Computed values

At the r²SCAN ΔSCF on r²SCAN+rVV10 geometries level, a Cl atom (in Cl5W; bonded to W, and to Hf of the surface) of reacted WCl6 (split into Cl5W (on Hf and O) and Cl (on Hf)) on OH-terminated m-HfO₂(1̄11) (terminal OH: 2.3 nm⁻², bridging OH: 2.3 nm⁻²) (adsorbate coverage of 0.76 per nm²) (remark: its lab check passed, but had no case like this; other products may be lower) shows a BE(Cl 2p3/2) relative to E_vac of the surface prior to adsorption (single-line experimental calibration) of 204.05 eV.
According to r²SCAN ΔSCF on r²SCAN+rVV10 geometries, a Cl atom (bonded to Si) of intact adsorbed SiH2Cl2 on bare W(110) (coverage 0.88 per nm²) (remark: its lab check passed, but had no case like this; at best metastable, as a reacted form is lower) has a Cl 2p3/2 binding energy (referenced to the Fermi level, calibrated to one measured line) of 199.10 eV.
At the RPBE ΔSCF on r²SCAN+rVV10 geometries level, a Cl atom (in Cl2P; bonded to P, and to Ti of the surface; one of 2 alike) of reacted PCl3 (split into Cl2P (on Ti) and Cl (on Ti)) on bare, unpassivated (100) TiN (adsorbate coverage of 0.86 per nm²) (remark: its lab check passed, but had no case like this; other products may be lower) shows a Cl 2p3/2 binding energy (referenced to the Fermi level, calibrated to one measured line) of 199.51 eV.
At the PBEsol ΔSCF on r²SCAN+rVV10 geometries level, a Cl atom (bonded to O of the surface) of reacted Cl2 (split into Cl (on O) and Cl (on In)) on In₂O₃(111) (bixbyite, clean surface) (adsorbate coverage of 0.56 per nm²) (remark: its lab check passed, but had no case like this; other products may be lower; less sure, as electrons probably drifted into a level that the hole pulls down) shows a BE(Cl 2p3/2) relative to E_vac of the surface prior to adsorption (single-line experimental calibration) of 205.36 eV.
According to r²SCAN ΔSCF on r²SCAN+rVV10 geometries, a Cl atom (in AlCl2; bonded to Al; one of 2 alike) of the adsorbed product of the step N-H* + AlCl3 → N-AlCl2* + HCl on (101) face of alpha-cristobalite (SiO₂) bearing 4.9 NH₂ groups per square nanometer (adsorbate coverage of 0.61 per nm²) (remark: its lab check passed, but had no case like this; one of several forms of this termination; the surface is metastable, as it has a lower form; the product may have lower forms) has a BE(Cl 2p3/2) relative to E_vac of the surface prior to adsorption (single-line experimental calibration) of 203.37 eV.
At the HSE06 ΔSCF on r²SCAN+rVV10 geometries level, a Cl atom (in Cl3Zr; bonded to Zr, and to Zn of the surface) of reacted ZrCl4 (split into Cl3F2Zr (with F2 from the slab, on O and Zn) and Cl (on Zn)) on fluorinated wurtzite-phase ZnO(101̄0) carrying 11.9 F/nm² (adsorbate coverage of 0.75 per nm²) (remark: its lab check passed, but had no case like this; the surface is metastable, as it has a lower form; other products may be lower) shows a BE(Cl 2p3/2) relative to E_vac of the surface prior to adsorption (single-line experimental calibration) of 206.13 eV.